First-principles data

formula & symmetry & method & remark & net magnetic moment [μB per atom] \\
\hline
La2PdO4 & I41/acd, #142 & HSE06 & - & 0.00 \\
HgSn6As18 & R-3m & r²SCAN+rVV10 & - & 0.00 \\
Na3Er4CuPd24O32 & Imm2, #44 & PBEsol & 4f moments left out & 0.00 \\
Ni12Ge3Se2 & I-4m2, #119 & r²SCAN+rVV10 & - & 0.00 \\